Simulation summary

- rhombohedral BTO, Cr_Ba defect, growth conditions chosen to minimise the dopant's formation energy, chemical potentials of 0 eV (Cr) and -2.77 eV (Ba) referenced to the elements: r²SCAN with HSE06 band edges (remark: not checked against measurements) formation energy with Fermi level at valence band top (charge +4) -4.94 eV, formation energy with Fermi level at valence band top (charge +3) -4.33 eV, formation energy with Fermi level at valence band top (charge +2) -2.26 eV, formation energy with Fermi level at valence band top (charge +1) -0.97 eV, formation energy with Fermi level at valence band top (charge 0) 1.81 eV, formation energy with Fermi level in mid gap 1.01 eV